LDA on PBEsol geometries gives randomly placed Ga atoms on Si sites in TiSi2 (Fddd) (2.9 per 100 lattice sites, or 4% of the Si sites) a density of states at the Fermi level of 0.41 states/(eV atom).

r2SCAN on PBEsol geometries gives randomly placed Nb vacancies in Nb3Al (Pm-3n) (6.2 per 100 lattice sites, or 8% of the Nb sites) a density of states at the Fermi level of 1.0 states/(eV atom).

PBEsol + non-self-consistent spin-orbit coupling on rescaled r2SCAN geometries predicts that a free-standing 1.78 nm thick (111) film of cubic osmium monosilicide (OsSi) (Pm-3m) (21-atomic-layer slab with two Si-terminated surfaces) has a density of states at the Fermi level of 0.277 states/(eV atom).

r2SCAN on PBEsol geometries predicts that randomly placed Br atoms on Ru sites in hexagonal elemental ruthenium (Ru) (P6_3/mmc) (3.1 for every 100 atomic sites of the perfect crystal) has a density of states at the Fermi level of 0.79 states/(eV atom).

LDA on PBEsol geometries predicts that randomly placed interstitial B atoms in tetragonal copper dialuminide (CuAl2) (I4/mcm) (11.9 for every 100 atomic sites of the perfect crystal) (remark: the interstitials may not be on their most stable site) has a density of states at the Fermi level of 0.28 states/(eV atom).

LDA on PBEsol geometries gives randomly placed W atoms on Cu sites in cubic copper (Cu) (Fm-3m) (5.8 for every 100 atomic sites of the perfect crystal) a density of states at the Fermi level of 0.41 states/(eV atom).

DFT-r2SCAN predicts that a free-standing 1.78 nm thick (110) film of cubic zirconium(III) nitride (ZrN) (Fm-3m) (11-layer slab) (remark: magnetic here, unlike the bulk, perhaps spuriously) has a density of states at the Fermi level of 0.377 states/(eV atom).